OFR2 run on Ca2 P1 Rh3 (R-3m, rhombohedral) finished: density of states within about 0.4 eV of the Fermi level = 0.499 states/eV per atom
r2SCAN+D3(BJ) run on As1 Cu1 F5 (C2/c, monoclinic), Cl at the F position (next to 1 As), substituted fraction x = 1/20 (remark: not the ground state) finished: lattice constant a = 6.893 Å, lattice constant b = 8.110 Å, lattice constant c = 7.189 Å, mean distance from the doped site to its nearest neighbour = 2.187 Å, change in volume per atom = 6.133 %
HSE06 run on F6 Hg1 Li1 Rb1 (P312, trigonal), neutral native Hg interstitial, vs. pure elements, 27 atoms/cell (remark: doubtful: it includes the strain energy of another functional's geometry) finished: defect formation energy = -6.16 eV
PBEsol run on Au7 Rh1 (Fm-3m, cubic), Ga at the Au position (next to 12 Au), substituted fraction x = 1/28 finished: substitution energy = -0.54 eV
HSE03 run on Ag1 B1 O4 Zn2 (I-42m, tetragonal) finished: theoretical band gap = 1.85 eV
r2SCAN+D3(BJ) run on Bi1 Sc1 Te3 (R3m, rhombohedral), freestanding sheet, layer count 2 (remark: doubtful) finished: ionization energy = 5.45 eV
HSE06 run on BaLaS2F (P4/nmm) finished: energy of formation = -2.83 eV/atom
PBEsol run on La1 O6 Sr2 Ta1 (P21/c, monoclinic), neutral O vacancy (site 1 of 3), vs. pure elements, 40 atoms/cell finished: defect formation energy = 6.59 eV
PBEsol run on As1 B1 Ga2 In3 Sb5 (Pmm2, orthorhombic) finished: density of states within about 0.4 eV of the Fermi level = 0.090 states/eV per atom, energy of mixing from Ga2B4AsSb5 and Ga2In4AsSb5 in the Pmm2 structure = 58.91 meV/atom
PBEsol run on Al3 Mn1 (P42/mnm, tetragonal), (100)-oriented surface, 9.3 Å thick layer finished: net moment = 0.18 μB/atom
r2SCAN run on Ca1 Ni1 Si2 (Cmcm, orthorhombic), (001)-oriented surface, 5.8 Å thick layer finished: work function = 4.02 eV
rSCAN run on Bi1 O2 Zr2 (I4/mmm, tetragonal), neutral Zr-on-Bi antisite, cell size N_atoms = 25 finished: density of states within about 0.4 eV of the Fermi level = 0.418 states/eV per atom